Formula, Symmetry, System, Functional, Result
OsBe4Si, F-43m, 189Os Mössbauer spectrum, DFT (r2SCAN), Os Mössbauer isomer shift with respect to the ¹⁸⁹Ir source 0.28 mm/s; Mössbauer quadrupole coupling of osmium 0.00 mm/s
Na3Cd3OsO8 (sodium cadmium osmium oxide), #166, 189Os Mössbauer spectrum, DFT (r2SCAN), Os Mössbauer isomer shift with respect to the ¹⁸⁹Ir source -1.70 mm/s